Computed values

triclinic SnSi6CGe6 [P1, No. 1], neutral germanium vacancy (site 2 of 6), 28-atom cell, from the pure elements | AM05 (remark: doubtful: it includes the strain energy of another functional's geometry) | formation enthalpy 2.73 eV
trigonal In2Au2Sn(10-11) [P-3m1, No. 164], 10.1 Å film | vdW-DF3-opt2 | computed VBM–CBM gap 0.00 eV
tetragonal Ta5Mo2(1 0 1) [I4/mmm, No. 139], 9.6 Å film | HSE06 | work function Φ 3.79 eV
ZrNb2CN2 [P-3m1], Ta substituting for Zr, 1 in 4 | r2SCAN | unit cell dimension a 3.167 angstrom | c lattice constant 7.767 angstrom | avg. dopant–NN distance (6 neighbors) 2.206 angstrom | atomic volume change ΔΩ/Ω_0 -0.961 %
trigonal HfPdIn [P31m, No. 157], mercury incorporated on the indium sublattice, 1 in 9 | HSE06 | D(E) averaged from about 0.4 eV below to about 0.4 eV above E_F 0.297 states/eV per atom
orthorhombic BaCoSi2 [Pmmn, No. 59], yttrium incorporated on the barium sublattice, 1 in 8 | PBEsol | D(E) averaged from about 0.4 eV below to about 0.4 eV above E_F 0.533 states/eV per atom
FeAl6Ge2 [P31m] | r2SCAN (remark: doubtful) | D(E) averaged from about 0.4 eV below to about 0.4 eV above E_F 0.284 states/eV per atom
rhombohedral Mn2Fe2Co [R3m, No. 160] | r2SCAN (remark: without LO-TO splitting) | top zone-centre optical mode 293 cm⁻¹
orthorhombic BaSrSnO4 [Cmcm, No. 63] | PBEsol | Ba2SnO4–Sr2SnO4 mixing energy (I4/mmm endmembers as reference) 10.97 meV/atom
tetragonal Ge2Si3 [I-4m2, No. 119], neutral silicon vacancy (site 3 of 3), 30-atom cell | HSE06 | computed energy gap between occupied and unoccupied states 0.000 eV
D019 Ti3In [P63/mmc, No. 194], lead incorporated on the titanium sublattice, 1 in 18 | r2SCAN | unit cell dimension a 5.962 angstrom | c lattice constant 4.805 angstrom | avg. dopant–NN distance (12 neighbors) 3.008 angstrom | atomic volume change ΔΩ/Ω_0 1.927 %
tetragonal RuAsO4 [I41md, No. 109], sulfur incorporated on the oxygen sublattice (next to 2 As and 1 Ru), 1 in 16 | HISS | D(E) averaged from about 0.4 eV below to about 0.4 eV above E_F 0.169 states/eV per atom
hexagonal HfTiSi(10-10) [P-62m, No. 189], 18.0 Å film | r2SCAN | work function Φ 3.83 eV
hexagonal Mg3PtGa3Ge2(10-10) [P-62m, No. 189], 17.5 Å film | r2SCAN | D(E) averaged from about 0.2 eV below to about 0.2 eV above E_F 0.235 states/eV per atom
orthorhombic Ba2InGaO5 [Ima2, No. 46] | PBEsol | computed VBM–CBM gap 1.57 eV
rhombohedral MgGa2Te4 [R-3m, No. 166], two-dimensional crystal, 1 layer | rVV10 | computed VBM–CBM gap 0.00 eV